DFT results

At the r2SCAN level, cubic C3Sc4 (I-43d) shows a Sc 3d electron count per atom (filled states) of 1.7, a C 2p electron count per atom (filled states) of 3.5 and a C 2p-band center vs. VBM (occupied states) of -2.23 eV.
At the r2SCAN level, tetragonal In12SbSn3 (P4/mmm) shows a small-sphere absorption in water over the 400–700 nm range of 5.1 μm²/μm³ and a small-sphere absorption in water over the 700–1350 nm range of 1.5 μm²/μm³.
According to r2SCAN, Cr2(CN2)3 (R-3c) has a stiffness matrix element C11 of 133 GPa, a stiffness matrix element C12 of 49.1 GPa, a stiffness matrix element C13 of 75.0 GPa, a stiffness matrix element C33 of 455 GPa, a stiffness matrix element C44 of 30.5 GPa and a stiffness matrix element C14 of 0.1 GPa.
According to HSE06, cubic Be3Cd4O12SSi3 (P-43n) has a theoretical Eg of 4.7 eV.
At the r2SCAN shifted to the HSE06 gap level, Ba2SrWO6 (I4/m) shows a direct optical absorption onset E_onset at 1 μm⁻¹ of 4.73 eV, a theoretical E_onset − Eg of 0.34 eV, a direct optical absorption onset E_onset at 10 μm⁻¹ of 4.97 eV, a direct contribution to the absorption coefficient at 589 nm of 0.00 per μm and a theoretical maximum power conversion efficiency of a 0.5 μm thick solar cell from direct absorption of 0.0 %.
According to HSE06, Ni3Ti2Te3O16 (Cm) has a theoretical Eg of 2.1 eV.
According to HSE06, tetragonal CdCl6CrCs2 (I4/mmm) has a theoretical Eg of 2.2 eV.
At the r2SCAN level, orthorhombic Ga8In3Zn3 (Immm) shows a closest Ga–Ga contact distance of 2.60 Å, a nearest-neighbour bond length d(Zn–Ga) of 2.70 Å, a nearest-neighbour bond length d(Zn–In) of 3.03 Å and a nearest-neighbour bond length d(In–Ga) of 3.08 Å.
At the r2SCAN + spin-orbit coupling level, tetragonal FeRuSi2Y (I-4m2) shows a magnetocrystalline anisotropy K of 0.33 MJ/m³ and an E_MCA of 0.16 meV per magnetic atom.
At the HSE06 level, monoclinic O9P2Sn4 (P21/c) shows a theoretical Eg of 4.1 eV.
At the r2SCAN level, Ni3Cu2Ga2 (C2/m) shows a Ga 4p electron count per atom (filled states) of 2.6 and an occupied Ga 4p band center relative to the Fermi level of -4.16 eV.
At the r2SCAN level, Y2MgRuC (P4/mmm) shows an Y 4d electron count per atom (filled states) of 2.2, an occupied Y 4d band center relative to the Fermi level of -1.93 eV, a Ru 4d electron count per atom (filled states) of 7.2, an occupied Ru 4d band center relative to the Fermi level of -2.43 eV, a C 2p electron count per atom (filled states) of 3.3 and an occupied C 2p band center relative to the Fermi level of -3.48 eV.
At the r2SCAN+rVV10 level, CsLiSnCl6 (P312) shows a ΔE(VB1–VB2) of 0.00 eV.
According to r2SCAN, SrAg4Zn2 (I4/mmm) has an enthalpy of formation of -0.1 eV per atom.
According to r2SCAN, tetragonal Mo3Ta2 (P4/mmm) has a CIE L* of 78, an a* value of 2, a b* value of 2 and a C* of 3.
According to r2SCAN, Sr3Ni6Sb4P2 (Immm) has a small-sphere absorption in water over the 400–700 nm range of 22 μm²/μm³ and a small-sphere absorption in water over the 700–1350 nm range of 6.6 μm²/μm³.
At the r2SCAN level, monoclinic PdSn2Ti8 (C2/m) shows a plasma frequency of 1.39 eV, an RMS Fermi velocity of 1.23 ×10⁵ m/s, a ρ0λ product of 34.9 ×10⁻¹⁶ Ω m², a lowest free-carrier plasma energy of 1.24 eV, a largest intraband plasma frequency of 1.59 eV and a ρ × λ (best axis) of 29.2 ×10⁻¹⁶ Ω m².
According to r2SCAN, monoclinic MnZr2 (C2/m) has a manganese electric field gradient (Vzz) of 4.76 ×10²¹ V/m², an electric field gradient asymmetry η at the manganese nucleus of 0.74, a Mn quadrupolar coupling magnitude of 38.0 MHz and a highest Mn NQR frequency of 10.5 MHz.
At the r2SCAN level, La2Ni3AgSb4 (P-4m2) shows a La 5d electron count per atom (filled states) of 2.3, an occupied La 5d band center relative to the Fermi level of -2.85 eV, a La 4f electron count per atom (filled states) of 0.2, an occupied La 4f band center relative to the Fermi level of -1.68 eV, a Ni 3d electron count per atom (filled states) of 9.0 and an occupied Ni 3d band center relative to the Fermi level of -1.90 eV.
According to r2SCAN, TiCoCuIn (F-43m) has a spectral reflectance R(λ) at 450 nm of 43 %, a spectral reflectance R(λ) at 550 nm of 45 %, a spectral reflectance R(λ) at 633 nm of 44 % and a spectral reflectance R(λ) at 650 nm of 46 %.
According to r2SCAN, trigonal In2La3Mg (P-3m1) has a magnesium electric field gradient (Vzz) of -0.03 ×10²¹ V/m².
At the r2SCAN + spin-orbit coupling level, monoclinic Ag2BaF8Zr (P2/m) shows a spin splitting of the valence band of 0.00 meV, a valence-band spin-splitting coefficient α of 0.00 eV Å, a conduction-band spin splitting of 0.00 meV and a coefficient α of the linear-in-k spin splitting in the conduction band of 0.00 eV Å.
At the r2SCAN+U level, SrCoF4 (Ama2) shows a Co 3d electron count per atom (filled states) of 7.1, a Co 3d-band center vs. VBM (occupied states) of -2.16 eV, a F 2p electron count per atom (filled states) of 5.8 and a F 2p-band center vs. VBM (occupied states) of -4.06 eV.
According to r2SCAN, cubic MoNbTa2 (F-43m) has a dip position in the reflection spectrum of 440 nm and a R at the reflectance dip of 53 %.
At the r2SCAN level, AuZn6Ga12 (R-3) shows an interband imaginary permittivity ε″ at 3 eV of 12 and an interband imaginary permittivity ε″ at 5 eV of 3.1.
According to r2SCAN+rVV10, monoclinic MnS4Sb2 (C2/m) has a largest local spin moment inside an integration sphere of 4.31 Bohr magnetons.
According to r2SCAN, tetragonal PdScSn2 (P4/mmm) has an average QTAIM atomic volume of Sc of 11.7 Å3, an average QTAIM atomic volume of Pd of 21.5 Å3 and an average QTAIM atomic volume of Sn of 23.7 Å3.
At the r2SCAN level, orthorhombic Ni5Sb (Cmmm) shows an interband imaginary permittivity ε″ at 0.5 eV of 95, an interband imaginary permittivity ε″ at 0.75 eV of 62, an interband imaginary permittivity ε″ at 1 eV of 41, an interband imaginary permittivity ε″ at 1.25 eV of 35, an interband imaginary permittivity ε″ at 1.5 eV of 29 and an interband imaginary permittivity ε″ at 2 eV of 21.
According to HSE06, trigonal BaILuO6 (P312) has a theoretical minimum direct energy gap of 4.18 eV, a theoretical band-gap energy (incl. SOC) of 4.16 eV and a theoretical direct gap Eg,dir with spin-orbit coupling included of 4.16 eV.
According to r2SCAN+rVV10, monoclinic BiGeLa4S2 (P2/m) has a cell volume per atom of 29 Å^3/atom.
According to r2SCAN, La2MgNi4Sb3 (P-4m2) has a dip position in the reflection spectrum of 400 nm and a R at the reflectance dip of 34 %.
At the r2SCAN+rVV10 level, Cr2TiTe4 (C2/m) shows a net magnetic moment μ of 1.1 μB/atom.